Calculated properties

We ran DFT-PBEsol on K$_2$PtI$_3$Br (Amm2) and found that its calculated band gap is 1.10 eV.
We ran rMGGAC on CrIr$_3$ (Pm-3m) and found that its calculated band gap is 0.00 eV.
When GaAlBAs$_3$ (Imm2) is calculated with OFR2, the calculated band gap is 0.78 eV.
When Hf$_3$CoGa$_3$ (C2/m) is calculated with DFT-r2SCAN, the calculated band gap is 0.00 eV.
We ran r2SCAN+SOC on the (001) face of ScGe$_3$ (Cmcm) (3.8 Å thick film) and found that its calculated band gap is 0.00 eV.
We ran DFT-HSE06 on the (100) face of IrIn$_2$O$_6$ (Pnnm) (10.0 Å thick film) and found that its calculated band gap is 0.00 eV.
We ran HSE03 on Hf2Sn3Se10 (C2/m) and found that its calculated band gap is 0.00 eV.
We ran DFT-PBEsol on the (010) face of ordered Mg$_{0.5}$Cd$_{0.5}$O (Pmmn) (6.7 Å thick film) and found that its calculated band gap is 1.37 eV.
When the (010) face of Y$_4$ZnGa$_3$ (Imm2) (6.4 Å thick film) is calculated with DFT-HSE06, the calculated band gap is 0.00 eV.
When InGa$_3$P$_3$As (R3m) is calculated with DFT-PBEsol, the calculated band gap is 0.31 eV.
We ran DFT (LDA) on RuIr4 (R-3m) and found that its calculated band gap is 0.00 eV.
When Ba$_4$C$_2$N$_4$Br$_2$ICl (P1) is calculated with evGW0@r2SCAN, the calculated band gap is 5.57 eV.
When HfV$_3$ (Fm-3m) is calculated with MS2, the calculated band gap is 0.00 eV.
When the (100) face of Ca$_3$Zn (Pnma) (11.8 Å thick film) is calculated with DFT-HSE06, the calculated band gap is 0.00 eV.
We ran DFT-HSE06 on the (11-20) surface of BaAuSn (P-6m2) (4.9 Å film) and found that its calculated band gap is 0.00 eV.
We ran B1WC on Zn2Sn2P2BiSb (P1) (remark: doubtful) and found that its calculated band gap is 0.68 eV.